compound & space group & system & method & remark & surface energy per unit area [J/m2] \\
\hline
Ga$_2$ZnPdLa (1 0 0) surface & No. 119 & 8.7 Å thick & r²SCAN+SOC & doubtful: it includes the strain energy of another functional's geometry & 1.19 \\
GaIr$_2$W (1 1 0) surface & No. 123 & 6.0 Å thick & PBEsol & - & 2.83 \\